Relaxed structures from a DFT study of Mn in place of Ti paired with a vacancy of O at the head-to-tail 90° domain wall on (101) in tetragonal PbTiO3

They can include metastable forms and reference structures, such as a clean host or a free molecule. Learned potentials proposed many of the starting structures, and made any amorphous part.

The defect with the wall at one place (MnO155Pb52Ti51, net moment 5 μB), relaxed in r2SCAN+rVV10:
259
Lattice="5.7218 7.7498 0 -5.7218 7.7498 0 2.6089 -0.0001 37.0891" pbc="T T T"
O 1.284 1.939 0.4
O 1.284 5.813 0.4
O 1.284 9.688 0.4
O 1.284 13.563 0.399
O -1.567 5.813 0.456
O 4.155 5.813 0.457
O -1.567 9.688 0.457
O 4.155 9.688 0.457
O -0.107 3.876 1.824
O -0.107 7.751 1.824
O 5.615 7.751 1.824
O -0.106 11.625 1.824
Ti -0.306 1.938 2.062
Ti -0.307 5.813 2.062
Ti -0.306 9.688 2.062
Ti -0.306 13.563 2.061
Pb 2.447 3.876 2.181
Pb 2.447 7.75 2.181
Pb -3.273 7.751 2.18
Pb 2.448 11.624 2.18
O 1.246 13.563 3.248
O 1.245 1.939 3.251
O -1.617 5.813 3.269
O 1.244 5.813 3.252
O 4.109 5.813 3.272
O -1.615 9.69 3.271
O 1.245 9.687 3.251
O 4.107 9.686 3.271
O 2.573 3.876 4.669
O 2.573 7.749 4.669
O -3.148 7.751 4.667
O 2.574 11.624 4.667
Ti -3.401 5.813 4.914
Ti 2.316 5.813 4.919
Ti -3.403 9.688 4.918
Ti 2.319 9.687 4.918
Pb -0.663 3.873 5.02
Pb 5.057 7.749 5.019
Pb -0.663 7.752 5.02
Pb -0.665 11.626 5.019
O 1.02 1.937 6.112
O -1.833 5.813 6.099
O 1.017 5.813 6.112
O 3.883 5.813 6.11
O -1.835 9.688 6.106
O 1.019 9.688 6.112
O 3.887 9.687 6.106
O 1.02 13.563 6.106
O -0.513 3.874 7.526
O -0.513 7.751 7.526
O 5.21 7.75 7.528
O -0.512 11.625 7.528
Ti -0.777 1.934 7.772
Ti -0.774 5.813 7.765
Ti -0.777 9.691 7.772
Ti -0.781 13.562 7.772
Pb 1.964 3.878 7.885
Pb 1.964 7.747 7.885
Pb -3.757 7.752 7.868
Pb 1.965 11.622 7.868
O 0.806 13.563 8.938
O 0.802 1.946 8.956
O -2.075 5.813 8.953
O 0.805 5.813 8.956
O 3.66 5.813 8.984
O -2.073 9.689 8.97
O 0.802 9.679 8.956
O 3.649 9.686 8.97
O 2.125 3.878 10.389
O 2.125 7.747 10.389
O -3.605 7.755 10.368
O 2.117 11.62 10.368
Ti 1.869 1.933 10.614
Ti 1.859 5.813 10.631
Ti 1.869 9.692 10.614
Ti 1.847 13.562 10.599
Pb -1.118 3.858 10.711
Pb -1.118 7.768 10.711
Pb 4.604 7.727 10.773
Pb -1.118 11.647 10.773
O 0.576 1.963 11.824
O -2.295 5.813 11.772
O 0.554 5.812 11.813
O -2.285 9.693 11.813
O 0.576 9.662 11.824
O 3.436 9.681 11.813
O 0.558 13.562 11.793
O 3.421 5.813 11.855
O -0.969 3.884 13.198
O -0.969 7.741 13.198
O 4.743 7.757 13.263
O -0.979 11.618 13.263
Ti -1.286 5.813 13.409
Pb 1.527 3.792 13.516
Pb 1.527 7.834 13.516
Ti -1.22 9.675 13.488
Ti 4.502 9.7 13.488
Ti 4.462 5.813 13.559
Pb -4.209 7.73 13.621
Pb 1.513 11.645 13.621
O -2.568 5.813 14.611
O 0.295 5.812 14.643
O 0.34 13.562 14.641
O 0.368 2.007 14.657
O 0.368 9.618 14.657
O -2.526 9.691 14.675
O 3.196 9.683 14.675
O 3.196 5.813 14.791
Ti 1.329 5.813 16.117
O -4.102 7.756 16.058
O 1.62 11.619 16.057
O 1.794 3.941 16.183
O 1.793 7.684 16.183
Ti 1.481 1.967 16.354
Ti 1.481 9.658 16.354
Ti 1.409 13.562 16.358
Pb -1.557 3.901 16.529
Pb -1.557 7.725 16.529
Pb 4.321 7.907 16.489
Pb -1.401 11.469 16.489
O 0.125 1.966 17.49
O -2.764 5.813 17.521
O 0.22 5.812 17.513
O -2.716 9.622 17.496
O 0.125 9.66 17.49
O 3.005 9.753 17.496
O 0.05 13.562 17.482
O -1.418 3.887 18.937
O -1.417 7.738 18.937
O 4.239 7.808 18.862
O -1.483 11.568 18.862
Ti -1.614 5.813 19.267
Mn 4.216 5.813 19.275
Ti -1.616 9.702 19.27
Ti 4.106 9.674 19.27
Pb 1.165 3.91 19.362
Pb 1.165 7.717 19.362
Pb 6.855 7.73 19.397
Pb 1.133 11.646 19.397
O 2.734 1.954 20.445
O -0.133 5.813 20.399
O -0.108 9.716 20.378
O 2.734 9.671 20.445
O 5.614 9.66 20.378
O 2.585 5.812 20.465
O 0.088 13.562 20.492
O 2.791 13.563 20.466
O 1.239 3.862 21.834
O 1.24 7.764 21.833
O 7.051 7.769 21.846
O 1.33 11.607 21.846
Ti 1.523 5.813 22.004
Ti 1.452 1.947 22.093
Ti 1.452 9.679 22.093
Ti 1.414 13.563 22.079
Pb -1.322 3.927 22.211
Pb 4.395 3.872 22.221
Pb -1.322 7.7 22.211
Pb 4.395 7.756 22.222
O 2.788 1.985 23.277
O -0.112 5.813 23.26
O 2.807 5.813 23.273
O 5.665 5.813 23.294
O 2.788 9.641 23.277
O -0.084 9.713 23.265
O 5.638 9.663 23.265
O 2.804 13.563 23.276
O 4.304 3.884 24.674
O 4.304 7.742 24.674
O -1.423 7.763 24.678
O 4.299 11.614 24.678
Ti -1.164 5.814 24.9
Ti 4.544 5.813 24.947
Ti -1.174 9.691 24.933
Ti 4.548 9.686 24.933
Pb 1.799 3.887 25.027
Pb -3.91 7.735 25.029
Pb 1.799 7.74 25.027
Pb 1.811 11.642 25.029
O 2.985 1.95 26.113
O 0.127 5.813 26.114
O 2.985 5.813 26.12
O 5.85 5.813 26.137
O 0.128 9.687 26.124
O 2.985 9.677 26.113
O 5.85 9.69 26.124
O 2.975 13.563 26.107
O 1.661 3.879 27.537
O 1.661 7.748 27.537
O 7.389 7.753 27.536
O 1.667 11.624 27.536
Ti 1.928 1.941 27.777
Ti 1.925 5.814 27.787
Ti 1.928 9.687 27.777
Ti 1.929 13.563 27.776
Pb -0.813 3.88 27.886
Pb -0.813 7.747 27.886
Pb 4.912 7.753 27.896
Pb -0.81 11.624 27.896
O 3.223 1.941 28.976
O 0.35 5.814 28.965
O 3.223 5.814 28.981
O 6.076 5.814 28.968
O 0.352 9.688 28.965
O 3.223 9.686 28.976
O 6.073 9.689 28.965
O 3.226 13.563 28.974
O 4.765 3.876 30.393
O -0.959 7.751 30.391
O 4.765 7.751 30.393
O 4.763 11.626 30.391
Ti -0.696 5.814 30.637
Ti 5.029 5.814 30.637
Ti -0.693 9.687 30.635
Ti 5.028 9.69 30.635
Pb 2.291 3.875 30.743
Pb -3.432 7.752 30.74
Pb 2.291 7.752 30.743
Pb 2.29 11.625 30.74
O 3.451 1.938 31.819
O 0.605 5.813 31.829
O 3.452 5.814 31.821
O 6.329 5.814 31.831
O 0.607 9.687 31.829
O 3.451 9.689 31.819
O 6.329 9.69 31.829
O 3.45 13.563 31.819
O 2.142 3.876 33.246
O 2.142 7.751 33.246
O 7.863 7.751 33.245
O 2.141 11.626 33.245
Ti 2.392 1.938 33.489
Ti 2.393 5.813 33.489
Ti 2.392 9.689 33.489
Ti 2.391 13.563 33.489
Pb -0.339 3.876 33.591
Pb -0.339 7.75 33.591
Pb 5.383 7.751 33.591
Pb -0.339 11.625 33.591
O 3.699 1.938 34.687
O 0.821 5.813 34.668
O 3.699 5.813 34.688
O 6.543 5.813 34.669
O 0.822 9.688 34.668
O 3.699 9.689 34.687
O 6.544 9.688 34.669
O 3.698 13.563 34.686
O 5.221 3.876 36.079
O -0.501 7.751 36.079
O 5.221 7.751 36.079
O 5.221 11.626 36.079
Ti -0.316 5.813 36.34
Ti 5.406 5.813 36.341
Ti -0.316 9.688 36.341
Ti 5.406 9.688 36.341
Pb 2.668 3.875 36.412
Pb -3.054 7.75 36.412
Pb 2.667 7.751 36.412
Pb 2.668 11.626 36.412

The defect with the wall at one place (MnO155Pb52Ti51, net moment 3 μB), relaxed in r2SCAN+rVV10:
259
Lattice="5.7218 7.7498 0 -5.7218 7.7498 0 2.3966 -0.0001 37.0891" pbc="T T T"
O 1.113 1.938 0.386
O -1.74 5.813 0.445
O 1.113 5.813 0.386
O 3.982 5.813 0.446
O -1.74 9.688 0.446
O 1.113 9.688 0.386
O 3.982 9.688 0.446
O 1.113 13.563 0.385
O -0.29 3.876 1.814
O -0.29 7.751 1.814
O 5.432 7.75 1.814
O -0.29 11.626 1.814
Ti -0.485 1.938 2.066
Ti -0.486 5.813 2.066
Ti -0.485 9.688 2.066
Ti -0.485 13.563 2.066
Pb 2.274 3.875 2.195
Pb -3.447 7.751 2.195
Pb 2.275 7.75 2.195
Pb 2.275 11.625 2.195
O 1.056 1.938 3.249
O 1.055 5.813 3.249
O 1.056 9.688 3.249
O 1.056 13.563 3.248
O -1.803 5.813 3.263
O 3.92 5.813 3.264
O -1.803 9.689 3.264
O 3.919 9.687 3.264
O 2.367 3.876 4.67
O 2.367 7.75 4.67
O -3.355 7.751 4.67
O 2.367 11.625 4.67
Ti -3.611 5.813 4.933
Ti 2.109 5.813 4.934
Ti -3.612 9.688 4.934
Ti 2.11 9.687 4.934
Pb -0.869 3.874 5.044
Pb -0.869 7.751 5.044
Pb 4.852 7.75 5.043
Pb -0.87 11.625 5.043
O 0.804 1.937 6.117
O -2.049 5.813 6.109
O 0.803 5.813 6.116
O 3.669 5.813 6.114
O -2.051 9.688 6.113
O 0.804 9.689 6.117
O 3.671 9.687 6.113
O 0.805 13.563 6.116
O -0.751 3.874 7.54
O 4.971 7.75 7.541
O -0.751 7.751 7.54
O -0.75 11.625 7.541
Ti -1.015 5.812 7.795
Ti 4.702 5.812 7.797
Ti -1.017 9.689 7.798
Ti 4.705 9.686 7.798
Pb 1.726 3.876 7.919
Pb 1.726 7.749 7.919
Pb -3.996 7.751 7.91
Pb 1.726 11.624 7.91
O 0.554 1.94 8.975
O -2.32 5.812 8.976
O 0.556 5.812 8.972
O 3.405 5.812 8.989
O -2.319 9.687 8.984
O 0.554 9.685 8.975
O 3.402 9.688 8.984
O 0.553 13.562 8.97
O 1.852 3.875 10.408
O 1.852 7.749 10.408
O -3.872 7.751 10.401
O 1.85 11.624 10.401
Ti 1.592 1.933 10.658
Ti 1.587 5.812 10.664
Ti 1.592 9.692 10.658
Ti 1.576 13.562 10.651
Pb -1.39 3.864 10.766
Pb 4.329 7.739 10.799
Pb -1.39 7.761 10.766
Pb -1.393 11.636 10.799
O 0.291 1.949 11.85
O -2.571 5.812 11.818
O 0.277 5.812 11.836
O -2.564 9.693 11.838
O 0.291 9.676 11.85
O 3.158 9.682 11.838
O 0.284 13.562 11.845
O 3.151 5.812 11.856
O -1.27 3.878 13.25
O -1.27 7.746 13.25
O 4.444 7.75 13.285
O -1.277 11.625 13.285
Ti -1.572 5.812 13.482
Ti -1.524 9.682 13.533
Ti 4.198 9.692 13.533
Pb 1.222 3.816 13.595
Ti 4.17 5.812 13.568
Pb 1.222 7.809 13.595
Pb -4.516 7.729 13.672
Pb 1.206 11.646 13.673
O 0.053 1.969 14.701
O -2.867 5.812 14.672
O 0.011 5.812 14.672
O 2.849 5.812 14.738
O -2.84 9.69 14.703
O 0.053 9.655 14.701
O 2.882 9.684 14.703
O 0.019 13.562 14.729
O -4.391 7.743 16.132
O 1.331 11.632 16.132
O 1.392 3.905 16.167
Ti 1.023 5.813 16.222
O 1.392 7.719 16.167
Ti 1.135 1.941 16.407
Ti 1.135 9.684 16.407
Ti 1.11 13.562 16.438
Pb 3.89 3.84 16.524
Pb -1.858 7.765 16.541
Pb 3.891 7.786 16.524
Pb 3.864 11.611 16.541
O -3.025 9.689 17.535
O 2.697 9.686 17.535
O -0.209 1.917 17.554
O -3.047 5.813 17.555
O -0.142 5.813 17.561
O -0.209 9.708 17.554
O -0.227 13.562 17.641
O 4.007 3.903 18.955
O 4.008 7.723 18.955
O -1.677 7.76 18.957
O 4.044 11.616 18.957
Mn 3.986 5.813 19.103
Ti -1.77 5.813 19.242
Pb 1.101 3.936 19.35
Pb 1.102 7.69 19.35
Ti -1.778 9.691 19.261
Ti 3.944 9.686 19.261
Pb 6.694 7.726 19.397
Pb 0.973 11.65 19.397
O 2.521 5.813 20.242
O 2.564 1.951 20.424
O -0.266 5.813 20.382
O 5.422 9.64 20.409
O -0.3 9.737 20.41
O 2.564 9.674 20.424
O -0.104 13.563 20.476
O 2.638 13.563 20.45
O 1.106 3.881 21.761
O 1.105 7.746 21.761
O 6.887 7.769 21.835
O 1.165 11.607 21.835
Ti 1.048 5.813 22.05
Ti 1.068 1.945 22.077
Pb 3.865 3.9 22.139
Pb 3.865 7.727 22.139
Ti 1.068 9.681 22.077
Ti 1.035 13.563 22.064
Pb -1.879 7.725 22.171
Pb 3.843 11.652 22.171
O 2.509 1.98 23.225
O 2.522 5.814 23.162
O 2.509 9.646 23.225
O 2.561 13.563 23.225
O -0.342 5.813 23.251
O 5.374 5.813 23.286
O -0.355 9.692 23.263
O 5.367 9.685 23.263
O 3.948 3.885 24.632
O 3.948 7.742 24.632
O -1.778 7.759 24.636
O 3.944 11.618 24.636
Ti -1.57 5.814 24.889
Ti 4.179 5.814 24.907
Ti -1.548 9.698 24.887
Ti 4.174 9.679 24.887
Pb 1.417 3.874 25.018
Pb 1.417 7.754 25.018
Pb 7.145 7.751 25.015
Pb 1.423 11.627 25.015
O 2.61 1.945 26.072
O -0.259 5.814 26.085
O 2.606 5.814 26.067
O 5.475 5.814 26.11
O -0.25 9.694 26.092
O 2.61 9.682 26.072
O 5.472 9.684 26.092
O 2.611 13.564 26.077
O 1.288 3.877 27.492
O 1.288 7.75 27.492
O 7.017 7.752 27.497
O 1.296 11.626 27.497
Ti 1.547 1.938 27.754
Ti 1.543 5.814 27.753
Ti 1.547 9.689 27.753
Ti 1.542 13.564 27.761
Pb 4.526 3.872 27.873
Pb -1.196 7.75 27.865
Pb 4.526 7.755 27.873
Pb 4.526 11.627 27.865
O 2.849 1.942 28.94
O -0.023 5.814 28.932
O 2.847 5.814 28.937
O 5.703 5.814 28.941
O -0.021 9.689 28.935
O 2.849 9.685 28.94
O 5.701 9.689 28.935
O 2.849 13.564 28.943
O 4.387 3.876 30.36
O -1.335 7.751 30.358
O 4.387 7.751 30.36
O 4.386 11.626 30.358
Ti -1.079 5.814 30.614
Ti 4.644 5.814 30.619
Ti -1.077 9.687 30.615
Ti 4.644 9.69 30.615
Pb 1.904 3.876 30.731
Pb 1.904 7.751 30.731
Pb 7.627 7.752 30.731
Pb 1.905 11.625 30.731
O 3.072 1.939 31.792
O 0.225 5.814 31.8
O 3.071 5.814 31.792
O 5.947 5.814 31.805
O 0.226 9.688 31.802
O 3.071 9.688 31.792
O 5.948 9.689 31.802
O 3.071 13.563 31.792
O 1.762 3.876 33.218
O 1.762 7.751 33.218
O 7.484 7.751 33.219
O 1.762 11.626 33.219
Ti 2.007 1.939 33.476
Ti 2.007 5.813 33.476
Ti 2.007 9.688 33.476
Ti 2.007 13.563 33.476
Pb 4.997 3.875 33.586
Pb -0.725 7.751 33.585
Pb 4.997 7.751 33.586
Pb 4.997 11.626 33.585
O 0.441 5.813 34.649
O 0.442 9.688 34.649
O 6.164 9.689 34.649
O 3.318 1.939 34.665
O 3.318 5.813 34.665
O 6.164 5.813 34.65
O 3.318 9.688 34.665
O 3.318 13.563 34.665
O 4.84 3.876 36.061
O -0.882 7.751 36.06
O 4.839 7.751 36.061
O 4.839 11.626 36.06
Ti -0.699 5.813 36.334
Ti 5.024 5.813 36.335
Ti -0.698 9.688 36.335
Ti 5.023 9.688 36.335
Pb 2.286 3.876 36.416
Pb 2.286 7.751 36.416
Pb 8.008 7.751 36.416
Pb 2.286 11.625 36.416

The defect with the wall at one place (MnO155Pb52Ti51, net moment 3 μB), relaxed in r2SCAN+rVV10:
259
Lattice="5.7218 7.7498 0 -5.7218 7.7498 0 2.1353 -0.0001 37.0891" pbc="T T T"
O 1.103 1.938 0.386
O -1.75 5.813 0.445
O 1.103 5.813 0.386
O 3.972 5.813 0.446
O -1.75 9.688 0.446
O 1.103 9.688 0.386
O 3.972 9.688 0.446
O 1.103 13.563 0.386
O -0.298 3.876 1.813
O -0.298 7.751 1.813
O 5.424 7.751 1.813
O -0.298 11.626 1.813
Ti -0.493 1.938 2.063
Ti -0.494 5.813 2.063
Ti -0.493 9.689 2.063
Ti -0.493 13.563 2.063
Pb 2.267 3.876 2.191
Pb -3.455 7.751 2.19
Pb 2.267 7.751 2.191
Pb 2.267 11.626 2.19
O 1.049 1.939 3.247
O 1.049 5.813 3.247
O 1.049 9.688 3.247
O 1.049 13.563 3.246
O -1.81 5.813 3.261
O 3.912 5.813 3.263
O -1.81 9.689 3.262
O 3.912 9.688 3.262
O 2.363 3.876 4.667
O -3.358 7.751 4.667
O 2.363 7.751 4.667
O 2.364 11.626 4.667
Ti -3.613 5.814 4.927
Ti 2.106 5.814 4.928
Ti -3.614 9.689 4.929
Ti 2.108 9.688 4.929
Pb -0.871 3.875 5.037
Pb -0.871 7.752 5.037
Pb 4.849 7.751 5.037
Pb -0.872 11.626 5.037
O 0.803 1.937 6.113
O -2.051 5.813 6.104
O 0.802 5.814 6.112
O 3.668 5.814 6.11
O -2.052 9.689 6.108
O 0.803 9.69 6.113
O 3.67 9.688 6.108
O 0.804 13.563 6.113
O -0.748 3.875 7.534
O -0.748 7.752 7.534
O 4.974 7.751 7.535
O -0.748 11.626 7.535
Ti -1.012 5.813 7.787
Ti 4.705 5.813 7.79
Ti -1.014 9.69 7.79
Ti 4.708 9.687 7.79
Pb 1.729 3.877 7.909
Pb -3.993 7.752 7.902
Pb 1.729 7.75 7.909
Pb 1.728 11.625 7.902
O 0.558 1.941 8.968
O -2.315 5.813 8.97
O 0.56 5.814 8.965
O 3.409 5.813 8.983
O -2.315 9.687 8.978
O 0.558 9.686 8.968
O 3.407 9.689 8.978
O 0.556 13.563 8.965
O 1.86 3.876 10.4
O -3.865 7.752 10.394
O 1.86 7.751 10.4
O 1.857 11.625 10.394
Ti 1.599 1.934 10.649
Ti 1.599 9.693 10.649
Ti 1.583 13.563 10.643
Ti 1.594 5.813 10.653
Pb -1.383 3.866 10.755
Pb 4.336 7.741 10.788
Pb -1.383 7.761 10.756
Pb -1.386 11.636 10.788
O 0.299 1.949 11.842
O -2.562 5.813 11.81
O 0.287 5.813 11.828
O 3.16 5.813 11.847
O -2.555 9.694 11.831
O 0.299 9.677 11.842
O 3.167 9.683 11.83
O 0.293 13.563 11.84
O -1.258 3.879 13.241
O -1.259 7.747 13.241
O 4.455 7.75 13.276
O -1.267 11.626 13.276
Ti -1.56 5.813 13.473
Ti -1.515 9.683 13.522
Ti 4.207 9.693 13.521
Pb 1.23 3.819 13.584
Ti 4.178 5.813 13.555
Pb 1.23 7.808 13.583
Pb -4.505 7.73 13.663
Pb 1.217 11.646 13.663
O 0.064 1.968 14.691
O -2.854 5.813 14.664
O 0.023 5.814 14.663
O 2.859 5.813 14.726
O -2.827 9.687 14.695
O 0.064 9.657 14.692
O 2.895 9.689 14.695
O 0.028 13.563 14.723
O -4.382 7.74 16.126
O 1.339 11.635 16.126
O 1.403 3.903 16.159
Ti 1.036 5.813 16.215
O 1.404 7.723 16.16
Ti 1.132 1.941 16.394
Ti 1.131 9.685 16.394
Ti 1.099 13.563 16.428
Pb -1.861 3.866 16.532
Pb -1.861 7.761 16.533
Pb 3.883 7.788 16.512
Pb -1.841 11.592 16.514
O -0.201 1.923 17.543
O -3.02 9.682 17.53
O -0.201 9.702 17.544
O 2.702 9.694 17.53
O -3.046 5.813 17.553
O -0.119 5.813 17.558
O -0.233 13.563 17.629
O 3.997 7.729 18.943
O -1.724 11.646 18.945
O -1.693 3.871 18.957
O -1.694 7.754 18.957
Mn 3.932 5.813 19.08
Ti -1.864 5.813 19.24
Pb 0.984 3.949 19.348
Pb 0.984 7.677 19.348
Ti -1.86 9.689 19.252
Ti 3.862 9.687 19.252
Pb 6.586 7.739 19.401
Pb 0.863 11.637 19.402
O 2.49 5.814 20.205
O 2.516 1.947 20.414
O -0.317 5.813 20.389
O 5.372 9.648 20.417
O -0.35 9.727 20.418
O 2.516 9.678 20.413
O 2.572 13.563 20.447
O -0.187 13.563 20.473
O 1.009 3.885 21.778
O 1.009 7.741 21.779
O 6.773 7.768 21.852
O 1.05 11.607 21.852
Ti 0.836 1.945 22.099
Pb 3.567 3.914 22.122
Ti 0.804 5.813 22.088
Pb 3.566 7.71 22.121
Ti 0.836 9.681 22.099
Ti 0.824 13.563 22.097
Pb -2.158 7.747 22.18
Pb 3.564 11.627 22.18
O 2.349 1.976 23.227
O 2.352 5.813 23.17
O 2.349 9.651 23.227
O 2.39 13.563 23.244
O -0.517 5.813 23.294
O 5.199 5.813 23.312
O -0.516 9.683 23.297
O 5.206 9.693 23.297
O 3.732 3.884 24.646
O 3.732 7.741 24.646
O -1.999 7.759 24.657
O 3.723 11.616 24.657
Ti -1.838 5.812 24.904
Ti 3.923 5.812 24.907
Ti -1.812 9.701 24.896
Ti 3.909 9.673 24.895
Pb 1.143 3.874 25.033
Pb 1.143 7.751 25.033
Pb 6.867 7.756 25.031
Pb 1.145 11.619 25.031
O 2.364 1.947 26.083
O -0.504 5.813 26.099
O 2.36 5.813 26.074
O 5.229 5.813 26.118
O -0.496 9.696 26.102
O 2.364 9.679 26.083
O 5.226 9.679 26.102
O 2.364 13.563 26.092
O 1.031 3.875 27.497
O 1.031 7.75 27.497
O 6.762 7.751 27.503
O 1.04 11.624 27.503
Ti 1.282 1.937 27.762
Ti 1.28 5.813 27.756
Ti 1.282 9.688 27.762
Ti 1.278 13.562 27.769
Pb 4.26 3.872 27.871
Pb -1.46 7.748 27.862
Pb 4.26 7.753 27.871
Pb 4.262 11.627 27.862
O 2.588 1.942 28.947
O -0.282 5.813 28.939
O 2.585 5.813 28.941
O 5.443 5.813 28.947
O -0.28 9.687 28.942
O 2.588 9.683 28.947
O 5.442 9.688 28.942
O 2.587 13.562 28.951
O 4.123 3.876 30.364
O 4.123 7.75 30.364
O -1.6 7.751 30.363
O 4.122 11.625 30.363
Ti -1.344 5.813 30.616
Ti 4.379 5.813 30.622
Ti -1.343 9.687 30.618
Ti 4.379 9.689 30.618
Pb 1.639 3.876 30.732
Pb 1.639 7.75 30.732
Pb 7.363 7.751 30.734
Pb 1.641 11.625 30.734
O 2.806 1.938 31.797
O -0.041 5.813 31.805
O 2.805 5.813 31.796
O 5.681 5.813 31.81
O -0.04 9.687 31.807
O 2.806 9.687 31.797
O 5.681 9.688 31.807
O 2.805 13.563 31.797
O 1.494 3.876 33.221
O 1.494 7.75 33.221
O 7.216 7.75 33.222
O 1.494 11.625 33.222
Ti 1.739 1.938 33.477
Ti 1.739 5.813 33.477
Ti 1.739 9.687 33.477
Ti 1.739 13.563 33.477
Pb 4.729 3.875 33.585
Pb -0.993 7.75 33.584
Pb 4.729 7.751 33.585
Pb 4.729 11.626 33.584
O 3.049 1.938 34.668
O 0.172 5.813 34.651
O 3.049 5.813 34.668
O 5.895 5.813 34.652
O 0.173 9.687 34.651
O 3.049 9.687 34.668
O 5.894 9.688 34.651
O 3.049 13.563 34.668
O 4.569 3.875 36.062
O -1.153 7.75 36.062
O 4.569 7.75 36.062
O 4.568 11.625 36.062
Ti -0.97 5.813 36.333
Ti 4.752 5.813 36.334
Ti -0.97 9.688 36.334
Ti 4.752 9.688 36.334
Pb 2.014 3.876 36.414
Pb 2.014 7.751 36.414
Pb 7.736 7.751 36.414
Pb 2.014 11.626 36.414
